Computed values

With HSE06 on r2SCAN geometries, we obtain for an O atom (bonded to 1 In and 2 Ga at 1.85 to 2.09 Å) in low-density amorphous structure of InGaZnO4 at 5.24 grams per cubic centimetre (no defects, quench #5) (remark: such values missed their lab check; a learned potential made the glass) a quadrupole coupling C_Q of ¹⁷O of 5.68 MHz.

With r²SCAN, we obtain for an O atom (bonded to 1 Ga and 3 Zn; 3.18 Å from the defect) at an O vacancy holding one H (charge -1; as H on metal; the missing O was bonded to 1 In and 3 Zn; nearest metals Ga at 1.5 Å, In at 1.8 Å, Zn at 2.5 Å, Zn at 2.6 Å and Zn at 3.3 Å) in amorphous oxide with a metal composition of In:Ga:Zn = 1:1:4 (remark: not checked against measurements; a learned potential made the glass; metals trap two of the electrons, and in HSE06 such forms are almost never as stable as charge +1; without the cell's charged background, about 0.2 eV higher per unit of positive charge; with the core hole its sign may differ) an initial-state O 1s binding-energy shift (relative to its element's mean in the defect-free film) of -0.29 eV and an initial-state O 1s binding-energy shift (relative to the same atom without the defect) of 0.01 eV.

Calculations on HF on O-precovered Mo(110) (half monolayer, threefold hollows, 2×1 periodicity) (not dissociated, surface concentration 0.89E14 cm-2) with r2SCAN+rVV10 (remark: at best metastable, as a reacted form is lower in r2SCAN+rVV10) yield a net Bader charge on the adsorbate of -0.03 e and a work function change on adsorption of -0.04 eV.

Calculations on C on O's site next to N on O's site in α-Al2O3 [R-3c] (charge 0, spin 1/2, about C1 symmetry, nucleus: O with 4 Al at 1.83 to 1.97 Å, 2.55 Å from the atom with the most spin) with PBEsol on HSE06 geometries yield an isotropic ¹⁷O hyperfine coupling a of -8.79 MHz, an axial ¹⁷O hyperfine coupling b (A∥ = a + 2b) of -6.97 MHz, a quadrupole coupling eQVzz/h of ¹⁷O of 2.72 MHz and a net spin on the atom (in its Voronoi cell) of 0.043 electrons.

With optB88-vdW//rev-vdW-DF2, we obtain for the reaction C2* → 2 C* on Si-terminated Mo3Si(110) (remark: not checked against measurements) a reaction energy (each species adsorbed separately) of 1.43 eV.

With B3LYP-D4/C-PCM with no outer waters, we obtain for aqueous [WO3(H2SiO4)]²⁻ (distorted trigonal bipyramidal, singlet, ligand bound by 2 O, protonated at O ×2; ligand, in any protonation state: silicate) a shortest bond length from W to the ligand's O of 2.048 Å, a longest bond length from W to the ligand's O of 2.229 Å, a shortest bond length from W to oxo of 1.772 Å and a longest bond length from W to oxo of 1.779 Å.

Calculations on a Cl atom (bonded to Si, and to Ru of the surface) of intact adsorbed SiCl2 on Ru(0001)-(2×2) with 0.25 ML of O in hcp sites (surface concentration Γ = 0.99 nm⁻²) with r2SCAN+rVV10 (remark: a bond of the surface opens) yield a bond length Cl-Si of 2.22 Å, a bond length Cl-Ru (to the surface) of 2.55 Å and a height above the adsorbate-free surface's top heavy atom of 1.3 Å.

Calculations on aqueous acid attack by H3O⁺ on cluster-modeled SiCN (Si(CH2SiH3)(OH)2-NHSiH3) with hydrolytic Si-N bond rupture (plus 3 explicit H2O, etchant conc. 1 M, proceeding associatively on a path other than the lowest found) with ωB97M-V/SMD//B3LYP-D4 (remark: this method missed its lab check; ωB97M-V's Si-N barriers are far below those from measured etch rates) yield a Gibbs energy barrier at 25 °C (largest rise from the reactants or any minimum reached first) of 44.9 kJ/mol.

Calculations on the model's only Hf atom bonded to three O and two Ti in the monoclinic HfO2(001) in a stack of metal-insulator-metal stack of monoclinic (001) HfO2 with (111) TiN electrodes with PBEsol on r2SCAN geometries (remark: atoms' shifts narrowly missed their lab check; one small model of the interface; the shift's zero is unsure by a few tenths of an eV; the frozen core made Hf's shifts 21% too large in test molecules) yield an initial-state Hf 4f binding-energy shift (relative to the mean line 3 to 5.5 Å from the metal in the monoclinic HfO2(001)) of -0.52 eV.

With LAK on r2SCAN geometries, we obtain for an O atom (bonded to 2 In and 1 Ga; 3.50 Å from the defect) at interstitial H (charge +1; as a hydroxyl; nearest metals Ga at 2.5 Å, In at 2.6 Å, In at 2.6 Å, In at 2.9 Å and In at 2.9 Å) in amorphous In-Ga oxide (In:Ga = 1:2) (remark: such values missed their lab check; a learned potential made the glass; includes a lasting rearrangement of the glass) a quadrupole coupling C_Q of ¹⁷O of 4.92 MHz.

With r2SCAN on r2SCAN+rVV10 geometries, we obtain for a 180° ferroelectric domain wall lying in the (10-10) plane of wurtzite Al0.667Y0.333N (IDB* boundary (zigzag), random-alloy model with 216 sites, one configuration only) (remark: not checked against measurements) a wall energy of 124 mJ/m² and a mean barrier for the wall to move one step, held flat of 357 mJ/m².

Calculations on RuAl [Pm-3m] (in tension along [211], other stresses relaxed) with r²SCAN (remark: run without spin, though a magnetic state lies lower at the highest stress) yield a stiffness of the softest long-wavelength acoustic wave (at 10% tensile strain) of 63.9 GPa and a stiffness of the softest long-wavelength acoustic wave (at 12.5% tensile strain) of 46.9 GPa.